First-principles data

formula  symmetry  observed  method  remark  result
beta-BeO  -  BeO (bromellite, P63mc): highest zone-centre phonon = 1097 cm⁻¹ (Raman)  r²SCAN  without LO-TO splitting  highest optical phonon frequency at Γ 989 cm-1
Ga$_{3}$PO$_{7}$  R3m, rhombohedral  -  HSE06+BSE  -  refractive index at 589 nm including excitonic effects 1.831